Simulation summary

Task: estimate the HSE06 result for N-site Si (next to 2 C) in FeC6N6H8O2 in C2/m (1 out of 12).
Answer: calculated energy of the lowest unoccupied state relative to the highest occupied state 1.499 eV, cell spin magnetic moment 7 μB and largest local magnetic moment (spin contribution) 3.626 μB